- OH-covered amorphous SiO2 (4.1 nm⁻²), etch step (*O)3Si(OH) + HF(g) + H2O(g) → (*O)2SiF(OH) + *OH + H2O(g) (HF breaking the Si-O back bond, with H2O as the proton's relay), at one SiO₄ unit with initial-state Si–O distances of 1.60, 1.63, 1.64 and 1.64 Å, lateral cell area 1.45 nm²: rev-vdW-DF2//r²SCAN+rVV10 (remark: r2SCAN+rVV10 missed its lab check on barriers; a higher saddle may lie on the way; one patch of a glass that a learned potential made; one site of one small amorphous model; the surface is metastable, as it has a lower form) ΔE‡ relative to the adsorbed state 1.10 eV, E_TS − E_separated reactants -0.25 eV, energy barrier of the back reaction from the adsorbed products 0.32 eV